Computed values

Calculations on Ca₃(BO₃)₂ [P1̄] with r2SCAN yield an E above hull of 59 meV/atom, a cohesive energy of the solid of 6.33 eV per atom and a theoretical density of 3.09 g/cm^3. Experimentally, Ca3(BO3)2 (R-3c) has a density of 3.1 g/cm³.
Calculations on ScCo₆Ge₄ [P6̄m2] with r2SCAN yield a n(Sc 3d) per atom summed over filled states of 1.9, an occupied Sc 3d band center relative to the Fermi level of -2.28 eV, a n(Co 3d) per atom summed over filled states of 8.0, an occupied Co 3d band center relative to the Fermi level of -1.87 eV, a n(Ge 4s) per atom summed over filled states of 1.4 and an occupied Ge 4s band center relative to the Fermi level of -9.49 eV.
With r2SCAN, we obtain for Y3Cu2Sn4 [C2/m] a mean Y Bader volume of 17.4 Å3, a mean Cu Bader volume of 19.0 Å3 and a mean Sn Bader volume of 30.8 Å3.
Calculations on IrPt₂Cu [Cmmm] with HSE06 yield a calculated E_gap of 0.00 eV.
With r2SCAN, we obtain for NaMnP [P4/nmm] a G-modulus of 33.4 GPa, an E-modulus of 80.5 GPa, a Poisson's ratio ν of 0.20, a theoretical density of 3.22 g/cm^3, a bulk modulus under hydrostatic loading of 45.4 GPa and an elastic anisotropy index Aᵁ of 0.31. As measured, it has a density of 3.13 g/cm³ (Cu2Sb type, measured density).
With r²SCAN+U, we obtain for bilayer Ruddlesden–Popper La₃Ni₂O₇ [Cmcm] a lanthanum 5d density of states at the Fermi energy per eV per lanthanum atom of 0.009, a lanthanum 4f density of states at the Fermi energy per eV per lanthanum atom of 0.006, a nickel 3d density of states at the Fermi energy per eV per nickel atom of 0.21 and an oxygen 2p density of states at the Fermi energy per eV per oxygen atom of 0.14.
Calculations on La₄GeN₂ [Cmcm] with r2SCAN yield an average Bader charge of La of 1.38 e, an average Bader charge of Ge of -1.91 e and an average Bader charge of N of -1.81 e.
With r²SCAN with spin–orbit coupling, we obtain for Hg₂ReO₅ [P1̄] a spin splitting ΔE_VB of 0.00 meV, a spin-splitting parameter α of the valence band of 0.00 eV Å, a SOC-induced conduction-band spin splitting of 0.00 meV and a linear spin-splitting coefficient of the conduction band of 0.00 eV Å.
With r²SCAN+rVV10, we obtain for C20H18F4N2NiO6 [P-1] a mean atomic volume of 9.8 A^3/atom.
With r2SCAN, we obtain for LaIr3Si2 [P6/mmm] a n(Si 3p) per atom summed over filled states of 2.7 and an occupied Si 3p band center relative to the Fermi level of -4.76 eV.
Calculations on FeInTeO₆ [P4₂nm] with HSE06 yield a calculated E_gap of 3.40 eV.
With r2SCAN, we obtain for MgZrSb [I4/mmm] an incompressibility of 72 GPa.